Simulation summary

Crystal; Space group; Functional; net magnetization [μB per atom]
TiSiAs; I4/mmm, No. 139; r2SCAN; 0.0
Cs2TlCrF6; Fm-3m; PBE; 0.0